Computed values

Q: What does PBE give for cobalt incorporated on the platinum sublattice in orthorhombic PtSi (1-in-16 replacement)?
A: The density of states within about 0.4 eV of the Fermi level is 0.269 states/eV per atom.

Task: estimate the r2SCAN+SOC result for selenium incorporated on the sulfur sublattice in TaSnS₂ (tantalum tin sulfide) [P6₃/mmc] (1-in-16 replacement) (remark: doubtful).
Answer: density of states within about 0.4 eV of the Fermi level 0.246 states/eV per atom

Task: estimate the r2SCAN result for neutral boron in an interstitial position in TiCoGe (titanium cobalt germanide) [P31m] (simulation box of 27 atoms).
Answer: density of states within about 0.4 eV of the Fermi level 0.603 states/eV per atom, spin polarisation near the Fermi level -1.67 %, net spin moment of the cell 8.228 μB and largest spin moment on one atom 1.133 μB

Task: estimate the PBE result for ZrNb₃B₈ (zirconium niobium boride) [P6/mmm].
Answer: density of states within about 0.4 eV of the Fermi level 0.305 states/eV per atom

Task: estimate the PBEsol result for HfZr₂N₃ (hafnium zirconium nitride) [P-3m1].
Answer: density of states within about 0.4 eV of the Fermi level 0.269 states/eV per atom

Task: estimate the PBE result for titanium incorporated on the rhenium sublattice in intermetallic ReFe₃ [P6₃/mmc] (doped with 25% titanium).
Answer: density of states within about 0.4 eV of the Fermi level 1.216 states/eV per atom, spin polarisation near the Fermi level -18.22 %, net spin moment of the cell 4.613 μB and largest spin moment on one atom 0.611 μB

Q: What does r2SCAN give for niobium incorporated on the tantalum sublattice (site 1 of 2) in Ta₂WMoSi₈ (tantalum tungsten molybdenum silicide) [Cmm2] (doped with 16.7% niobium)?
A: The density of states within about 0.4 eV of the Fermi level is 0.226 states/eV per atom.

Task: estimate the PBE result for ZrCo₃B₂ (zirconium cobalt boride) [P6/mmm].
Answer: density of states within about 0.4 eV of the Fermi level 0.569 states/eV per atom